Task: estimate the HISS result for C on Si's site near the interface of SiO2 on 4H-SiC(1-100) (2.8 Å into the 4H-SiC from interface 1, at a site bonded to 4 C) (remark: one site in one model; one charge is only metastable; not converged with the cell's size; the same calculation in HSE06 missed its lab check).
Answer: transition level above valence band of 4H-SiC (0/-2) 3.85 eV and transition level above valence band of 4H-SiC (-1/-2) 3.87 eV

Task: estimate the TASK result for an interstitial H defect in the near-interface region of an Al2O3/4H-SiC(0001) stack (4.9 Å into the amorphous Al2O3 from interface 1, the Si face, (0001), of 4H-SiC against Al2O3, bonded to 1 O at charge +1, bonded to 2 Al at charge -1) (remark: one site in one model; a metastable level in HSE06; its depth differs with its charge; the same calculation in HSE06 missed its lab check).
Answer: transition level above valence band of 4H-SiC (0/-1) 0.35 eV